DFT results

Si(100)-p(2×2) + 13.5 Br/nm², adsorbed on the bare buckled-dimer surface, removal of one surface atom as SiBr3(g), 1.18 nm² cell by HSE06//r2SCAN+rVV10 (remark: not checked against measurements; a rebuilt layer, which a real surface needn't reach; an upper bound) => removal energy (at the easiest site found, with any ligands taken from the surface) 1.67 eV